First-principles data

[HSE06 with spin–orbit coupling] Y2ZnSe4 (Fd-3m): 600 K conductivity-to-relaxation-time ratio (undoped) = 0.00057 ×10¹⁸ per Ω m s, 900 K conductivity-to-relaxation-time ratio (undoped) = 0.019 ×10¹⁸ per Ω m s